PBE run on monoclinic FeNi3B3 (Cc), (001) in-plane biaxial strain of +1.6% finished: length of lattice vector a = 6.475 angstrom, lattice parameter b = 4.994 angstrom, c = 7.692 angstrom, volumetric mass density = 7.219 g/cm^3, avg. NN distance r_NN = 1.986 angstrom, min. Fe–1NN distance = 2.029 angstrom